First-principles data

At the RPBE level, MgZn2O3 (P3m1) shows an effective mass of electrons of 0.22 m₀.
According to PBE, BaCd2P2 (P-3m1) (-0.5% biaxial strain in the (11-20) plane) (remark: doubtful) has an effective mass of electrons of 0.15 m₀.